bare, unpassivated (0001) surface of the α polymorph of Al₂O₃, Cl atom (bonded to Ta; Cl-Ta 2.36 Å) of intact adsorbed TaCl5, coverage 0.73 × 10¹⁴ cm⁻² / HSE06 ΔSCF on r2SCAN+rVV10 geometries (remark: its lab check passed, but had no case like this) / core-level Cl 2p3/2 binding energy (from the vacuum level of the adsorbate-free surface, calibrated to one measured line) 203.44 eV
bare monoclinic HfO2(001), Cl atom (bonded to 2 Hf of the surface) of reacted SiMe3Cl (split into C3H9Si (on O) and Cl (on Hf)), coverage 0.95 per nm² / HSE06 ΔSCF on r2SCAN+rVV10 geometries (remark: its lab check passed, but had no case like this; the surface is metastable, as it has a lower form; other products may be lower) / core-level Cl 2p3/2 binding energy (from the vacuum level of the adsorbate-free surface, calibrated to one measured line) 204.36 eV